DFT results

Calculations on SrInO6I in P312, no. 149 with PBEsol yield an elastic constant C13 of 49.27 GPa, an elastic constant C33 of 92.81 GPa, an elastic constant C44 of 37.35 GPa, a Poisson's ratio (Hill) of 0.303, a polycrystalline longitudinal sound velocity of 5.141 km/s and a transverse wave speed c_T in a polycrystalline solid of 2.732 km/s. With PBEsol, we obtain for MgBePH in P3m1 a volume of 12 Å3/atom. With HISS, we obtain for CaAl2B2O7 in R32, no. 155 (at 2 GPa) a calculated minimum direct energy gap of 7.559 eV. With BEEF-vdW, we obtain for Bi2O2S in Pnnm, no. 58 (+1% uniaxial strain along [001]) a calculated minimum direct energy gap of 1.146 eV. With r²SCAN, we obtain for stannite Cu2ZnGeS4 a volume of 19 Å3/atom. With optB86b-vdW, we obtain for MgCN2 in R-3m, no. 166 (-1% biaxial strain in the (11-20) plane) a volume of 11 Å3/atom. With LDA+U, we obtain for CuAl2AsTe2 in I-4m2, no. 119 a compression modulus of 65 GPa. With HSE06, we obtain for CdPbSSe in P-6m2, no. 187 a volume of 25 Å3/atom.